DFT results

Ca2CdBi2 [Pm] was studied in r2SCAN+rVV10, where its net magnetization equals 0.0 Bohr magnetons per atom.